First-principles data

detailed balance with unit sticking on r2SCAN+rVV10//rev-vdW-DF2 run on MoO2Br2 on Mo(110) (remark: the same calculation in rev-vdW-DF2 missed its lab check on binding energies) finished: lg(k_des/s⁻¹) at T = 200 °C = -45.5, lg(k_des/s⁻¹) at T = 300 °C = -34.4, lg(k_des/s⁻¹) at T = 400 °C = -26.6
detailed balance with unit sticking on RPBE//rev-vdW-DF2 run on O3 on Ir(211) (remark: the same calculation in rev-vdW-DF2 missed its lab check on binding energies; a stray imaginary mode, so a lower structure may lie near; some starts fell apart, so it may be short-lived) finished: lg(k_des/s⁻¹) at T = 200 °C = -15.2, lg(k_des/s⁻¹) at T = 300 °C = -9.9, lg(k_des/s⁻¹) at T = 400 °C = -6.2
detailed balance with unit sticking on optB88-vdW//rev-vdW-DF2 run on Al(CH2CHCH2)(C2H5)2* on Al/Rh-terminated RhAl(110) (remark: the same calculation in rev-vdW-DF2 missed its lab check on binding energies) finished: lg(k_des/s⁻¹) at T = 200 °C = -3.7, lg(k_des/s⁻¹) at T = 300 °C = 0.4, lg(k_des/s⁻¹) at T = 400 °C = 3.2
detailed balance with unit sticking on optB88-vdW//rev-vdW-DF2 run on AlF adsorbed on Al-terminated γ-TiAl(110) (remark: the same calculation in rev-vdW-DF2 missed its lab check on binding energies) finished: lg(k_des/s⁻¹) at T = 200 °C = -5.3, lg(k_des/s⁻¹) at T = 300 °C = -1.7, lg(k_des/s⁻¹) at T = 400 °C = 0.8
detailed balance with unit sticking on optB88-vdW//rev-vdW-DF2 run on CH3CHCCCH2 adsorbed on Ru/Si-terminated CsCl-type RuSi(110) (remark: the same calculation in rev-vdW-DF2 missed its lab check on binding energies) finished: lg(k_des/s⁻¹) at T = 200 °C = -4.5, lg(k_des/s⁻¹) at T = 300 °C = -0.3, lg(k_des/s⁻¹) at T = 400 °C = 2.6
detailed balance with unit sticking on r2SCAN+rVV10//rev-vdW-DF2 run on atomic I adsorbed on Si-terminated MnP-type RhSi(011) (axes b < a < c) (remark: the same calculation in rev-vdW-DF2 missed its lab check on binding energies) finished: lg(k_des/s⁻¹) at T = 200 °C = -13.3, lg(k_des/s⁻¹) at T = 300 °C = -8.5, lg(k_des/s⁻¹) at T = 400 °C = -5.2
detailed balance with unit sticking on optB88-vdW//rev-vdW-DF2 run on bromine adatom on the TiSi (210) facet terminated by Si (axis convention b < c < a) (remark: the same calculation in rev-vdW-DF2 missed its lab check on binding energies) finished: lg(k_des/s⁻¹) at T = 200 °C = -20.6, lg(k_des/s⁻¹) at T = 300 °C = -14.6, lg(k_des/s⁻¹) at T = 400 °C = -10.4
detailed balance with unit sticking on optB88-vdW//rev-vdW-DF2 run on SiH3Cl adsorbed on Si-terminated Mo5Si3(110) (remark: the same calculation in rev-vdW-DF2 missed its lab check on binding energies) finished: lg(k_des/s⁻¹) at T = 200 °C = 4.1, lg(k_des/s⁻¹) at T = 300 °C = 6.2, lg(k_des/s⁻¹) at T = 400 °C = 7.6
detailed balance with unit sticking on r2SCAN+rVV10//rev-vdW-DF2 run on Si2Cl6 adsorption on Ni-terminated δ-Ni2Si(100), axes ordered b < a < c (remark: the same calculation in rev-vdW-DF2 missed its lab check on binding energies) finished: lg(k_des/s⁻¹) at T = 200 °C = 3.8, lg(k_des/s⁻¹) at T = 300 °C = 6.1, lg(k_des/s⁻¹) at T = 400 °C = 7.7
detailed balance with unit sticking on optB88-vdW//rev-vdW-DF2 run on Si2Cl6 adsorbed on Si-terminated HfSi(210) (axes b < c < a) (remark: the same calculation in rev-vdW-DF2 missed its lab check on binding energies; a pose with a barely broken bond is lower; some starts fell apart, so it may be short-lived) finished: lg(k_des/s⁻¹) at T = 200 °C = 0.3, lg(k_des/s⁻¹) at T = 300 °C = 3.2, lg(k_des/s⁻¹) at T = 400 °C = 5.2
detailed balance with unit sticking on RPBE//rev-vdW-DF2 run on Cu(dmap)2 adsorbed on Al-terminated θ-CuAl2(001), dmap: 1-dimethylamino-2-propoxide (remark: the same calculation in rev-vdW-DF2 missed its lab check on binding energies) finished: lg(k_des/s⁻¹) at T = 200 °C = -8.6, lg(k_des/s⁻¹) at T = 300 °C = -3.8, lg(k_des/s⁻¹) at T = 400 °C = -0.5
detailed balance with unit sticking on RPBE//rev-vdW-DF2 run on CH3CCH on Cu(111) (remark: the same calculation in rev-vdW-DF2 missed its lab check on binding energies) finished: lg(k_des/s⁻¹) at T = 200 °C = 12.3, lg(k_des/s⁻¹) at T = 300 °C = 13.1, lg(k_des/s⁻¹) at T = 400 °C = 13.6
detailed balance with unit sticking on r2SCAN+rVV10//rev-vdW-DF2 run on SiFI3 adsorbed on Si-terminated tetragonal MoSi2(112) (remark: the same calculation in rev-vdW-DF2 missed its lab check on binding energies; an adsorbate has partly split) finished: lg(k_des/s⁻¹) at T = 200 °C = -1.7, lg(k_des/s⁻¹) at T = 300 °C = 1.4, lg(k_des/s⁻¹) at T = 400 °C = 3.5
detailed balance with unit sticking on r2SCAN+rVV10//rev-vdW-DF2 run on CH3CH2CH2CH3* on N/Ti-terminated TiN(100) (remark: the same calculation in rev-vdW-DF2 missed its lab check on binding energies) finished: lg(k_des/s⁻¹) at T = 200 °C = 10.4, lg(k_des/s⁻¹) at T = 300 °C = 11.3, lg(k_des/s⁻¹) at T = 400 °C = 11.8
detailed balance with unit sticking on rev-vdW-DF2 run on TaF5 adsorbed on the (10-12) facet of TaSi2 with Si as the terminating layer (remark: this method missed its lab check on binding energies) finished: lg(k_des/s⁻¹) at T = 200 °C = 9.1, lg(k_des/s⁻¹) at T = 300 °C = 10.3, lg(k_des/s⁻¹) at T = 400 °C = 11.0
detailed balance with unit sticking on r2SCAN+rVV10//rev-vdW-DF2 run on AlH2(N(CH3)2) adsorbed at the Al/Sc-terminated (111) face of Al3Sc (remark: the same calculation in rev-vdW-DF2 missed its lab check on binding energies) finished: lg(k_des/s⁻¹) at T = 200 °C = -4.5, lg(k_des/s⁻¹) at T = 300 °C = -0.7, lg(k_des/s⁻¹) at T = 400 °C = 2.0
detailed balance with unit sticking on RPBE//rev-vdW-DF2 run on HN(CH3)2 adsorbed on Mo/N-terminated β-Mo2N(001) (remark: the same calculation in rev-vdW-DF2 missed its lab check on binding energies) finished: lg(k_des/s⁻¹) at T = 200 °C = 12.3, lg(k_des/s⁻¹) at T = 300 °C = 13.1, lg(k_des/s⁻¹) at T = 400 °C = 13.6
detailed balance with unit sticking on r2SCAN+rVV10//rev-vdW-DF2 run on HCN adsorbed on the (100) facet of RuAl with Al as the terminating layer (remark: the same calculation in rev-vdW-DF2 missed its lab check on binding energies) finished: lg(k_des/s⁻¹) at T = 200 °C = 0.3, lg(k_des/s⁻¹) at T = 300 °C = 3.3, lg(k_des/s⁻¹) at T = 400 °C = 5.3
detailed balance with unit sticking on r2SCAN+rVV10//rev-vdW-DF2 run on RuO3 on Ru(10-11) (remark: the same calculation in rev-vdW-DF2 missed its lab check on binding energies) finished: lg(k_des/s⁻¹) at T = 200 °C = -49.0, lg(k_des/s⁻¹) at T = 300 °C = -37.3, lg(k_des/s⁻¹) at T = 400 °C = -29.0
detailed balance with unit sticking on optB88-vdW//rev-vdW-DF2 run on Zn(N(CH3)2)(C2H5) adsorbed on W(110) (remark: the same calculation in rev-vdW-DF2 missed its lab check on binding energies; some starts fell apart, so it may be short-lived) finished: lg(k_des/s⁻¹) at T = 200 °C = -11.3, lg(k_des/s⁻¹) at T = 300 °C = -6.2, lg(k_des/s⁻¹) at T = 400 °C = -2.7
detailed balance with unit sticking on r2SCAN+rVV10//rev-vdW-DF2 run on SiI3CH3 adsorbed on C54-TiSi2(111) with Si termination (remark: the same calculation in rev-vdW-DF2 missed its lab check on binding energies) finished: lg(k_des/s⁻¹) at T = 200 °C = 10.9, lg(k_des/s⁻¹) at T = 300 °C = 11.9, lg(k_des/s⁻¹) at T = 400 °C = 12.6
detailed balance with unit sticking on r2SCAN+rVV10//rev-vdW-DF2 run on SiClF3* on Si/Ti-terminated Ti5Si3(0001) (remark: the same calculation in rev-vdW-DF2 missed its lab check on binding energies; run without spin, with rev-vdW-DF2's change with spin added; the program warned about an electronic state; some starts fell apart, so it may be short-lived) finished: lg(k_des/s⁻¹) at T = 200 °C = -3.5, lg(k_des/s⁻¹) at T = 300 °C = 0.0, lg(k_des/s⁻¹) at T = 400 °C = 2.5
detailed balance with unit sticking on r2SCAN+rVV10//rev-vdW-DF2 run on SiClF3 adsorbed on the (10-12) facet of NbSi2 with Si as the terminating layer (remark: the same calculation in rev-vdW-DF2 missed its lab check on binding energies) finished: lg(k_des/s⁻¹) at T = 200 °C = 13.0, lg(k_des/s⁻¹) at T = 300 °C = 13.3, lg(k_des/s⁻¹) at T = 400 °C = 13.5
detailed balance with unit sticking on RPBE//rev-vdW-DF2 run on atomic F adsorbed on N-terminated ε-TaN(10-11) (remark: the same calculation in rev-vdW-DF2 missed its lab check on binding energies) finished: lg(k_des/s⁻¹) at T = 200 °C = -47.2, lg(k_des/s⁻¹) at T = 300 °C = -36.5, lg(k_des/s⁻¹) at T = 400 °C = -28.9